Simulation summary

SrZnO2 (Pnma) / r²SCAN / density ρ: 5.58 g cm⁻³ / energy above the convex hull of competing phases: -13 meV/atom / cohesive energy: 4.54 eV per atom
Ca2ZnTiO5 (Ima2) / r²SCAN / density ρ: 4.06 g cm⁻³ / energy above the convex hull of competing phases: 39 meV/atom / cohesive energy: 5.68 eV per atom
Ag2GeMgO4 (I-4) / r²SCAN / density ρ: 5.70 g cm⁻³ / energy above the convex hull of competing phases: 42 meV/atom / cohesive energy: 4.32 eV per atom
Ga3Mn2 (P4/m) / r²SCAN / density ρ: 7.35 g cm⁻³ / energy above the convex hull of competing phases: 28 meV/atom / cohesive energy: 3.17 eV per atom / electronic density of states at the Fermi level N(EF): 0.30 per eV per atom
As6BiCu23GaPS32 (Cm) / r²SCANh / density ρ: 4.58 g cm⁻³
Bi3Mg3Th2 (P63/mcm) / r²SCAN+rVV10 / density ρ: 8.26 g cm⁻³ / cohesive energy: 3.52 eV per atom / electronic density of states at the Fermi level N(EF): 0.737 per eV per atom
Al3Ge4Ru8Si3 (P4mm) / r²SCAN / density ρ: 8.48 g cm⁻³ / cohesive energy: 5.60 eV per atom / electronic density of states at the Fermi level N(EF): 0.196 per eV per atom
Au3Ga4K (P4/mmm) / r²SCAN / density ρ: 8.89 g cm⁻³ / energy above the convex hull of competing phases: 32 meV/atom / cohesive energy: 3.08 eV per atom / electronic density of states at the Fermi level N(EF): 0.34 per eV per atom
Ba6O24PtSn8Sr (Amm2) / r²SCANh / density ρ: 7.25 g cm⁻³ / energy above the convex hull of competing phases: 52 meV/atom
A15 AuZr3 / r²SCAN / density ρ: 9.35 g cm⁻³ / energy above the convex hull of competing phases: -37 meV/atom / cohesive energy: 5.50 eV per atom / electronic density of states at the Fermi level N(EF): 0.92 per eV per atom
Fe16Li12O32Si (P-43m) / r²SCAN+U / density ρ: 4.30 g cm⁻³ / energy above the convex hull of competing phases: 67 meV/atom
Ba3KMgN8Ta3 (P21/c) / r²SCAN / density ρ: 6.42 g cm⁻³ / cohesive energy: 5.67 eV per atom